Calculated properties

With DFT-LDA, we obtain for wurtzite AlN with Ca on 16.7% of the cation sites and Zr on 16.7% of the cation sites ((0001) film at -2% biaxial strain, one quasi-random Al32Ca8Zr8N48 cell, uniform polarization reversal through the layered hexagonal structure) (remark: not checked against measurements) a ferroelectric switching barrier of 386.2 meV per formula unit, an end-point energy difference of the switching path (final minus initial) at fixed dopant arrangement of -16.6 meV per formula unit and a Psp (half the switching charge along c) of 123.3 μC/cm².
With DFT-LDA, we obtain for an AbC BcA parallel bilayer of CdI2-structured CaCl2 (sites labeled bottom to top, uppercase for anions and lowercase for cations) (remark: not checked against measurements) an energy difference ΔE from the AbC AbC configuration of -14.96 meV per unit cell, a vdW gap d_vdW (atomic plane to atomic plane) of 2.731 Å, an interlayer shear phonon frequency with the layers treated as rigid of 26.9 cm^-1 and a wavenumber of the rigid-layer breathing mode of 43.3 cm^-1.
With HSE06 hybrid DFT, we obtain for manganese adatom on a free-standing trigonal-prismatic (2H) WS2 monolayer (remark: such sites, shapes and spins missed their lab check) a height of the Mn atom above the outermost atomic plane (q = +1) of 1.89 Å, a Bader charge of the Mn atom in charge state +1 of 0.85 e, a M_tot (spin only, q = 0) of 5 μ_B, a nearest-neighbor Mn–S distance in charge state 0 of 3.09 Å, a height of the Mn atom above the outermost atomic plane (q = 0) of 2.51 Å and a Bader charge of the Mn atom in charge state 0 of 0.34 e.
With DD-PBE0 on HSE06 geometries, we obtain for the (Cu_i–S_O) defect complex in monoclinic HfO2 (charge +2, spin 1/2, on the O site with 3 Hf at a mean 2.08 Å, about C1 symmetry, nucleus: Cu with 3 O at 1.91 to 1.95 Å, 1 S at 2.25 Å and 2 Hf at 2.60 to 2.61 Å, part of the defect and with the most spin) (remark: not checked against measurements) a CQ(⁶³Cu) of 10.3 MHz.